First-principles data

[HSE06 + transition-state theory with a kT/h prefactor] near-interface Si dangling bond backed by three O, SiO₂ on Si₀.₇₅Ge₀.₂₅(001) strained to Si, 3.6 Å into the amorphous SiO2 from interface 2, total charge 0, reaction: Si-H + NH3 → Si-NH2 + H2 (remark: one path at one site in one model; an end point may not be fully relaxed; the reactants have a lower arrangement; not checked against measurements): log10 of the zero-point-corrected forward rate per second (at 125 °C) = -2.6, log10 of the zero-point-corrected forward rate per second (at 400 °C) = 4.0
[HISS + transition-state theory with a kT/h prefactor] O-vacancy defect near the interface between HfSiO₄ and Si(001), 0.4 Å into the amorphous HfSiO4 from interface 1, the upper (001) face of Si against HfSiO4, total charge 0, reaction: the O vacancy + H2 → 2 H on its cations (remark: one path at one site in one model; not checked against measurements): log10 of the zero-point-corrected forward rate per second (at 125 °C) = 1.7, log10 of the zero-point-corrected forward rate per second (at 400 °C) = 6.5, log10 of the zero-point-corrected reverse rate per second (at 125 °C) = -1.6, log10 of the zero-point-corrected reverse rate per second (at 400 °C) = 4.5
[r2SCAN + transition-state theory with a kT/h prefactor] near-interface O vacancy in polar-face SiO₂/4H-SiC interface model 3, 0.6 Å into the amorphous SiO2 from interface 2, the C face, (000-1), of 4H-SiC against SiO2, total charge 0, reaction: Si-C + H2 → Si-H + H-C (remark: one path at one site in one model; may include a change elsewhere in the stack; not checked against measurements): log10 of the zero-point-corrected forward rate per second (at 125 °C) = -22.9, log10 of the zero-point-corrected forward rate per second (at 400 °C) = -8.0, log10 of the zero-point-corrected reverse rate per second (at 125 °C) = -14.1, log10 of the zero-point-corrected reverse rate per second (at 400 °C) = -2.8
[HSE06 + transition-state theory with a kT/h prefactor] O vacancy near the interface of Al₂O₃ on cation-terminated In₀.₅Ga₀.₅As(001), 2.0 Å into the amorphous Al2O3 from interface 1, the upper cation-terminated (001) face of In0.5Ga0.5As against Al2O3, total charge 0, reaction: the O vacancy + H2 → 2 H on its cations (remark: one path at one site in one model; not checked against measurements): log10 of the zero-point-corrected forward rate per second (at 125 °C) = 3.9, log10 of the zero-point-corrected forward rate per second (at 400 °C) = 7.8, log10 of the zero-point-corrected reverse rate per second (at 125 °C) = -9.3, log10 of the zero-point-corrected reverse rate per second (at 400 °C) = 0.0